Computed values

NbFe [R-3m, #166] was studied in r2SCAN, where its E_form equals -0.03 eV atom⁻¹. Ti4MnRu3 [P4/mmm, #123] was studied in r2SCAN, where its E_form equals -0.66 eV atom⁻¹.